Calculated properties

| compound | space group | case | functional | mean outward shift of the defect site's first shell of neighbours [Å] | largest shift of a host atom [Å] |
|---|---|---|---|---|---|
| Be$_3$SrO$_4$ | P$\bar{6}$2c | point defect v$_{O}$[0] (5-fold site), 48-atom cell | DFT-PBE | 0.021 | 0.053 |
| ZrSSe | Imma | neutral S vacancy, 24-atom cell | DFT (r2SCAN) | 0.330 | 0.387 |
| Rh$_2$CuN$_2$Cl$_2$ | R3m | point defect Rh$_{Cu}$[0] (3-fold site), 28-atom cell | DFT-PBEsol | 0.064 | 0.246 |
| Al$_7$Cu | C2/m | point defect Cu$_{Al}$[0] (site 2 of 4), 24-atom cell | DFT (r2SCAN) | -0.031 | 0.039 |
| Ge$_3$Sn$_3$N$_8$ | C2 | point defect v$_{N}$[0] (site 3 of 4), 28-atom cell | DFT-PBEsol | -0.086 | 0.300 |
| TiZrO$_4$ | Pmc2$_1$ | point defect v$_{Ti}$[0], 24-atom cell | DFT-PBEsol | 0.324 | 1.122 |
| MgZnO2 | Cm | neutral O vacancy (site 5 of 8), 32-atom cell | DFT (r2SCAN) | -0.072 | 0.232 |
| Ge$_2$SiN$_4$ | I$\bar{4}$2d | point defect v$_{N}$[0], 28-atom cell | DFT (r2SCAN) | -0.066 | 0.198 |
| NaLiAu2Ge2 | Imm2 | neutral Li-on-Na antisite, 24-atom cell | DFT-PBEsol | -0.027 | 0.127 |
| Mo3ReS8 | Imm2 | neutral Re-on-Mo antisite (site 1 of 2), 24-atom cell | PBE+D3(BJ) | -0.008 | 0.080 |
| Hg6SeTe5 | P3m1 | neutral Hg vacancy (site 2 of 6), 36-atom cell | DFT-PBEsol | -0.306 | 0.318 |
| CsAlO2 | Fd-3m | neutral O vacancy, 32-atom cell | DFT (LDA) | -0.168 | 0.168 |
| CdZnTe$_2$ | R3m | point defect v$_{Te}$[0] (next to 3 Cd and 1 Zn), 28-atom cell | DFT-PBE | -0.386 | 0.775 |
| WMoSTe3 | P3m1 | neutral S vacancy, under +2.4% of biaxial strain in the (0001) plane (on the ordered crystal's own axes), 24-atom cell | rev-vdW-DF2 | 0.053 | 0.157 |
| Al$_6$GaPAs$_6$ | Imm2 | point defect v$_{Al}$[0] (site 3 of 6), 28-atom cell | DFT-PBE | -0.096 | 0.120 |
| B2 AlRu | - | point defect Ru$_{Al}$[0], 32-atom cell | DFT-PBEsol | -0.004 | 0.019 |
| Zn$_3$CdS$_2$Se$_2$ | Cmm2 | point defect v$_{S}$[0], 32-atom cell | DFT-PBEsol | -0.175 | 0.950 |
| C15 LaRu2 | Fd-3m | neutral Ru-on-La antisite, 24-atom cell | DFT (LDA) | -0.134 | 0.186 |
| Mo$_3$WS$_2$Se$_6$ | Cm | point defect v$_{Se}$[0] (site 5 of 6), 24-atom cell | r2SCAN+D3(BJ) | -0.044 | 0.054 |
| FeSi-type RuSi | P213 | neutral Si vacancy, 32-atom cell | DFT-PBEsol | -0.040 | 0.103 |
| AlGa$_2$N$_3$ | Imm2 | point defect Al$_{Ga}$[0], 30-atom cell | DFT-PBEsol | -0.048 | 0.049 |
| Pt$_3$TeSe$_5$ | Cm | point defect Te$_{Se}$[0] (site 3 of 5), 27-atom cell | PBE+D3(BJ) | 0.045 | 0.057 |
| InTiZrN | P$\bar{6}$m2 | point defect v$_{In}$[0] (next to 6 In and 6 Ti), 32-atom cell | DFT-PBE | -0.003 | 0.049 |
| rock-salt SnP | - | point defect P$_{Sn}$[0], 32-atom cell | DFT-PBE | -0.111 | 0.286 |